Computed values

Within PBE0-D3(BJ)//ωB97X-D3(BJ), the gas-phase dissociative electron attachment e⁻ + Rh(dmae) → Rh⁻ + dmae (dmae: 2-dimethylaminoethoxo) (remark: not checked against measurements; a ground state's spin is unsure; an atom's spin-orbit lowering may be too small) is found to have a minimum energy thermochemically required for the reaction at 0 K of 2.08 eV.

the SiBr + O⁺ + 2e⁻ channel in the electron ionization of gas-phase SiOBr was studied in ωB97M-V//ωB97X-D3(BJ) (remark: not checked against measurements), where its minimum energy thermochemically required for the reaction at 0 K equals 19.35 eV.

Within ωB97M-V//ωB97X-D3(BJ), the gas-phase dissociative ionization e⁻ + tBuNH2 → CH3C(CH2)(CH3)NH2⁺ (rearranged) + H + 2 e⁻ (parent molecule: tert-butylamine) is found to have a minimum energy thermochemically required for the reaction at 0 K of 9.12 eV.

e + WHF4 → F + WHF3+ + 2e (dissociative ionization, gas phase) was studied in r2SCAN-D4//ωB97X-D3(BJ) (remark: not checked against measurements), where its minimum energy thermochemically required for the reaction at 0 K equals 13.58 eV.

Within B2GP-PLYP-D3(BJ)//ωB97X-D3(BJ), the gas-phase ion-pair formation e⁻ + AlMeF2 → AlF2⁻ + CH3⁺ + e⁻ (remark: not checked against measurements) is found to have a minimum energy thermochemically required for the reaction at 0 K of 11.44 eV.

the SiCl2 + F⁺ + 2e⁻ channel in the electron ionization of gas-phase SiFCl2 was studied in CCSD(T)//ωB97X-D3(BJ) (remark: not checked against measurements), where its minimum energy thermochemically required for the reaction at 0 K equals 21.95 eV.

Within B2GP-PLYP-D3(BJ)//ωB97X-D3(BJ), the gas-phase dissociative ionization e⁻ + AlCl2(OSiMe3) → AlCl2 + OSiMe3⁺ (rearranged) + 2 e⁻ (remark: not checked against measurements) is found to have a minimum energy thermochemically required for the reaction at 0 K of 11.68 eV.

Within B2GP-PLYP-D3(BJ)//ωB97X-D3(BJ), the gas-phase dissociative ionization e⁻ + SiCl3(NEt2) → SiCl3 + NEt2⁺ (rearranged) + 2 e⁻ (remark: not checked against measurements) is found to have a minimum energy thermochemically required for the reaction at 0 K of 9.24 eV.

Within B2GP-PLYP-D3(BJ)//ωB97X-D3(BJ), the gas-phase dissociative ionization e⁻ + C5Me5H → C10H15 (SMILES [CH2]C1=C(C)C(C)C(C)=C1C) + H⁺ + 2 e⁻ (parent molecule: pentamethylcyclopentadiene) (remark: this method's mean absolute error is over its lab check's limit) is found to have a minimum energy thermochemically required for the reaction at 0 K of 17.19 eV.

the gas-phase dissociative ionization e⁻ + CH2FCN → CH2CN⁺ + F + 2 e⁻ (parent molecule: fluoroacetonitrile) was studied in PBE0-D3(BJ)//ωB97X-D3(BJ), where its minimum energy thermochemically required for the reaction at 0 K equals 14.43 eV.

Within r2SCAN-D4//ωB97X-D3(BJ), the gas-phase ion-pair formation e⁻ + GaCl(OEt) → GaCl⁻ + OEt⁺ (rearranged) + e⁻ (remark: not checked against measurements) is found to have a minimum energy thermochemically required for the reaction at 0 K of 7.62 eV.

the reaction MgH(OH)(g) + e⁻ → Mg(OH)⁺(g) + H⁻(g) + e⁻ was studied in CCSD(T)//ωB97X-D3(BJ) (remark: not checked against measurements), where its minimum energy thermochemically required for the reaction at 0 K equals 9.63 eV.

Within B2GP-PLYP-D3(BJ)//ωB97X-D3(BJ), the reaction Se(NCO)2(g) + e⁻ → Se(NCO)⁺(g) + NCO⁻(g) + e⁻ (remark: not checked against measurements) is found to have a minimum energy thermochemically required for the reaction at 0 K of 7.95 eV.

the gas-phase dissociative ionization e⁻ + Hf(NMe2)2(NEtMe) → Hf(NMe2)2 + NEtMe⁺ (rearranged) + 2 e⁻ was studied in B2GP-PLYP-D3(BJ)//ωB97X-D3(BJ) (remark: not checked against measurements), where its minimum energy thermochemically required for the reaction at 0 K equals 8.95 eV.

Within ωB97M-V//ωB97X-D3(BJ), e + HfOI2 → O + HfI2+ + 2e (dissociative ionization, gas phase) (remark: not checked against measurements) is found to have a minimum energy thermochemically required for the reaction at 0 K of 14.75 eV.

the gas-phase dissociative electron attachment e⁻ + TiCl2(NMe2)2 → TiCl2(NMe2) + NMe2⁻ was studied in B2GP-PLYP-D3(BJ)//ωB97X-D3(BJ) (remark: not checked against measurements), where its minimum energy thermochemically required for the reaction at 0 K equals 2.96 eV.